DFT results

Within r2SCAN meta-GGA, Ti3Au [Cmcm, no. 63] is found to have a calculated density of 8.396 g/cc, an average distance from each atom to its closest neighbor of 2.659 Å, an a of 6.209 Å, a b-axis lattice constant of 9.482 Å, a cell parameter along the c axis of 4.577 Å and an Au-site bond length averaged over the 8 nearest neighbours of 2.795 Å.
Within DFT (PBEsol), Hf2MoVN2 [Pm, no. 6] is found to have a ΔH_f of -1.03 eV/atom.